First-principles data

Q: What does TASK give for V_O + N near the interface of a-SiO2 on a-InGaZnO4 (model 2) (0.4 Å into the a-SiO2 from interface 1) (remark: one site in one model; shallow levels aren't counted)?
A: The stable charge with the Fermi level at the VBM of amorphous InGaZnO4 is 0.00 e and the stable charge with the Fermi level at the CBM of amorphous InGaZnO4 is -1 e.